compound & theory & remark & adsorption Gibbs free energy ΔG$_{ads}$(T, p) at T = 200 °C and p = 10 Pa, harmonic approximation [eV] & adsorption Gibbs free energy ΔG$_{ads}$(T, p) at T = 300 °C and p = 10 Pa, harmonic approximation [eV] & adsorption Gibbs free energy ΔG$_{ads}$(T, p) at T = 400 °C and p = 10 Pa, harmonic approximation [eV] \\
\hline
MoF$_{5}$ adsorbed on the Mo(110) surface & RPBE//rev-vdW-DF2 & the same calculation in rev-vdW-DF2 missed its lab check on binding energies; some starts fell apart, so it may be short-lived & -1.16 & -0.86 & -0.57 \\
SiCl$_{3}$CH$_{3}$ adsorbed on the Ru(0001) surface & rev-vdW-DF2 & this method missed its lab check on binding energies & 0.56 & 0.80 & 1.04 \\
SiH2Br2 adsorbed on Si-terminated tetragonal MoSi2(112) & optB88-vdW//rev-vdW-DF2 & the same calculation in rev-vdW-DF2 missed its lab check on binding energies & 0.69 & 0.93 & 1.17 \\